Br-atom loss on electron ionization of gaseous MoO2ClBr (products: MoO2Cl⁺ + Br + 2 e⁻)
functional: r2SCAN-D4//ωB97X-D3(BJ)
remark: not checked against measurements
thermochemical threshold energy at 0 K: 13.01 eV

a-HfO2 with 6.7 F/nm², ligand transfer F* + TiCl4 → Cl* + TiFCl3, which hands Cl to a top Hf atom (originally bonded to 5 F and 1 O), surface unit cell of 1.19 nm²
functional: transition-state theory on HSE06-D3(BJ)//r2SCAN+rVV10
remark: r2SCAN+rVV10 missed its lab check on barriers; a higher saddle may lie on the way; a lower path may exist; much of the barrier may be the way back from a partly reacted state; one patch of a glass that a learned potential made; the barrier may be largely the molecule's release from another site; the products lie above the transition state; the surface is metastable, as it has a lower form
log10 of the rate of crossing the barrier in s⁻¹ (from the gas at 1 Torr, per free site, 350 °C): 4.4

CoLaGe3 [I4mm, no. 107], cell and coordinates from the r²SCAN meta-GGA
functional: PBEsol
mean Fermi velocity: 4.82 ×10⁵ m/s

monoclinic (P21/c) ZrO2 with uncompensated vacancies on 1.56% of the O sites, clamped to the polar phase's (111) plane at +2% biaxial strain, in its own lowest orientation, Zr32O63 cell
functional: LDA
remark: not checked against measurements
theoretical band gap (counting any defect levels): 1.29 eV

SiCl4 adsorbate on Mo(110)
functional: optB88-vdW//rev-vdW-DF2
remark: the same calculation in rev-vdW-DF2 missed its lab check
adsorption energy (negative if bound): -0.71 eV
formation energy (against HCl(g), SiH4(g) and H2(g)): -3.96 eV

adsorbed atomic O on clean monoclinic ZrO2(-111), coverage of 0.75 × 10¹⁴ cm⁻²
functional: ωB97M-V//r2SCAN+rVV10
remark: not checked against measurements
adsorption energy (negative if bound): -2.64 eV
adsorption energy (against half a free O2 molecule): 0.03 eV

orthorhombic perovskite ZrPbO3 [Pbam, no. 55], Mg_Pb center, at the 4g position with 4 O nearest neighbors at 2.50 Å on average
functional: HSE06
distance from the Mg atom to its nearest neighbour, O (charge +2): 2.00 Å
displacement of the Mg atom from the lattice site (charge +2): 0.51 Å
distance from the Mg atom to its nearest neighbour, O (charge 0): 1.99 Å
displacement of the Mg atom from the lattice site (charge 0): 0.53 Å
distance from the Mg atom to its nearest neighbour, O (charge -2): 2.03 Å
displacement of the Mg atom from the lattice site (charge -2): 0.53 Å

O vacancy near the interface of monoclinic HfO2(001) on amorphous SiO2, d = 3.5 Å from interface 2 into the monoclinic HfO2 layer, site with 3 Hf nearest neighbours
functional: HSE06
remark: one site in one model; the defect moves or rebonds away from this site
net spin moment (charge state +2): 0.00 μB
shortest distance across the vacancy, Hf-Hf (charge state +2): 3.21 Å

wurtzite-type AlN with magnesium substituted on 16.7% and tantalum on 8.33% of the cation sites, stress-free, Al36Mg8Ta4N48 SQS supercell, one configuration
functional: r2SCAN+rVV10
longitudinal sound speed along c at open circuit: 8.92 km/s

CoAl [Pm-3m], free-standing 3.02 nm thick (111) film, 37 atomic layers, both faces Al-terminated
functional: RPBE on rescaled PBEsol geometries
remark: not checked against measurements
excess energy over the bulk crystal (0 K, surplus atoms referred to Al metal): 0.079 eV/atom
excess energy per nominal surface area (0 K, surplus atoms referred to Al metal): 1.64 J/m²

a-In–Ga–Zn–O with cation ratio In:Ga:Zn = 1:1:4, Zn atom (bonded to 4 O at 1.88 to 2.08 Å) (the highest in coupling of 3 such), quenched sample no. 2, free of defects
functional: LAK on r2SCAN geometries
remark: such values missed their lab check; a learned potential made the glass
quadrupole coupling C_Q of ⁶⁷Zn: 22.7 MHz

SiO2(101) (α-cristobalite, 4.9 single silanols/nm²), reaction O-SiH3* + H → O-SiH2* + H2 (hydrogen abstraction by a radical; following O-H* + SiH3(NiPr2) → O-SiH3* + HNiPr2; the grafted Si is bonded to one O of the surface), 1.63 nm² surface cell
functional: r2SCAN+rVV10
remark: so low a frequency is only rough
lower bound on the transition state's imaginary frequency: 139 cm-1